We ran DD-PBE0 on HSE06 geometries on the vacancy paired with an interstitial hydrogen atom in Si (charge -1, spin 1, about C3v symmetry, nucleus: Si with 3 Si at 2.34 to 2.37 Å, with the most spin, mean of 3 alike) (remark: the ground state is unsure; the isotropic part lacks core polarization) and found that its Fermi-contact hyperfine coupling a for silicon-29 is -207 MHz and its A_dip(²⁹Si) (A∥ = A_iso + 2A_dip) is -17.2 MHz.